First-principles data

With DFT-r2SCAN, we obtain for V6CoNi (Pm-3) a volume per atom of 12.4 A^3/atom.
With DFT-r2SCAN, we obtain for orthorhombic Ti3CSe (Cmcm) a calculated density of 5.64 g/cm³, a ΔE vs. competing phases of -20 meV atom⁻¹, an atomization energy per atom of 5.86 eV/atom and a N(E_F) of 0.43 per eV per atom.
Calculations on Si(N) in monoclinic ScAl3N4 (Cm) with r2SCAN, against HSE06's band edges yield a photon energy ħω_max at the maximum of the defect emission band of 2.11 eV and a classical carrier capture barrier ΔE_b of 1.82 eV.
Calculations on rhombohedral KHoTe2 (R-3m) with r2SCAN+rVV10 yield a calculated density of 5.53 g/cm³ and a ΔE vs. competing phases of -157 meV atom⁻¹.